When Ag2GdSi2 in I4/mmm, #139 is calculated with r2SCAN, the states at the Fermi level per eV per atom of its element (Gd 5d) is 0.37, the states at the Fermi level per eV per atom of its element (Gd 4f) is 0.039, the states at the Fermi level per eV per atom of its element (Ag 4d) is 0.044 and the states at the Fermi level per eV per atom of its element (Si 3p) is 0.19.

When Sc4RhAu3 in Pmmm is calculated with r2SCAN, the interband ε2 (0.5 eV) is 44, the interband ε2 (0.75 eV) is 17, the interband ε2 (1 eV) is 12, the interband ε2 (1.25 eV) is 8.6, the interband ε2 (1.5 eV) is 7.0 and the interband ε2 (2 eV) is 5.8.

When CdErNi4 in F-43m, #216 is calculated with r2SCAN, the interband ε2 (3 eV) is 9.3 and the interband ε2 (5 eV) is 7.2.

We ran r2SCAN on Sc2RuRh in Fm-3m and found that its states at the Fermi level is 0.47 per eV per atom.

We ran r²SCAN+rVV10 on K3La2AcS6 in C2/m and found that its electron density of states mass is 1.5 m_e, its effective density of conduction states at 300 K is 4.5e+19 per cm³, its distance to the next conduction band is 0.25 eV, its hole mass is 2.6 m_e, its hole density of states mass is 3.9 m_e and its effective density of valence states at 300 K is 1.9e+20 per cm³.

We ran r2SCAN on Sr3LaB24 in Cmmm and found that its plasma frequency is 3.10 eV, its rms Fermi velocity is 8.55 ×10⁵ m/s, its resistivity times mean free path is 44.3 ×10⁻¹⁶ Ω m², its lowest plasma frequency is 2.35 eV, its highest plasma frequency is 3.44 eV and its resistivity times mean free path along best axis is 35.9 ×10⁻¹⁶ Ω m².

When C7H7N3O6 in P-1 is calculated with HSE06, the theoretical band gap is 3.40 eV.

When NiCr2O4 (nickel chromite) in Ima2, #46 is calculated with r²SCAN+U, the mean Bader charge (Ni) is 1.33 e, the mean Bader charge (Cr) is 1.85 e and the mean Bader charge (O) is -1.26 e.

When Pd6AlSb in P4/mmm is calculated with HSE06, the theoretical band gap with spin-orbit coupling is 0.00 eV.

We ran r2SCAN on Co3Ir5 in Cmmm, #65 and found that its resistivity times mean free path along worst axis is 15.9 ×10⁻¹⁶ Ω m².

When Li2Pd in P6/mmm, #191 is calculated with r2SCAN, the resistivity times mean free path along worst axis is 20.3 ×10⁻¹⁶ Ω m².

We ran r2SCAN on Ge2Mg3Sr in C2/m, #12 and found that its mean Bader basin volume (Sr) is 21.0 Å³, its mean Bader basin volume (Mg) is 8.2 Å³ and its mean Bader basin volume (Ge) is 46.9 Å³.

When BiBr6LiTl2 in P21/c, #14 is calculated with r²SCAN+rVV10, the nearest neighbours (Li–Br) is 2.71 Å, the nearest neighbours (Bi–Br) is 2.86 Å and the nearest neighbours (Tl–Br) is 3.29 Å.

When Ba2K2O3 in C2/m, #12 is calculated with r²SCAN+rVV10, the field gradient Vzz (K) is -3.86 ×10²¹ V/m², the field gradient's asymmetry (K) is 0.02, the quadrupole coupling size (K) is 5.62 MHz, the highest NQR line (K) is 2.81 MHz, the field gradient Vzz (Ba) is 23.9 ×10²¹ V/m² and the field gradient's asymmetry (Ba) is 0.14.

When YCo4 in I4/mmm is calculated with r2SCAN, the shear modulus is 53.5 GPa, the Young's modulus is 142 GPa, the Poisson ratio is 0.32, the density is 7.28 g/cm³, the hydrostatic bulk modulus is 134 GPa and the universal anisotropy index is 0.17.

When InO8V3 in P1, #1 is calculated with r²SCAN+U, the elastic constant (C11) is 195 GPa, the elastic constant (C12) is 118 GPa, the elastic constant (C13) is 90.6 GPa, the elastic constant (C22) is 262 GPa, the elastic constant (C23) is 106 GPa and the elastic constant (C33) is 191 GPa.